1. CrPt₂Al [#123]: v2-sregTM density of states N(E) averaged over approximately E_F ± 0.4 eV 0.425 states/eV per atom, maximum local spin moment 3.360 Bohr magnetons